Calculated properties

- orthorhombic Ba₂BiAlSe₅ (space group Cmc2₁): r2SCAN+rVV10 nearest-neighbour Al–Se distance 2.35 Å, nearest-neighbour Bi–Se distance 2.73 Å, nearest-neighbour Ba–Se distance 3.24 Å